Simulation summary

AM05 predicts that Sc3CoGa3Ge2 in P-62m (+1.5% uniaxial strain along [1-100]) has a computed E_g of 0.00 eV.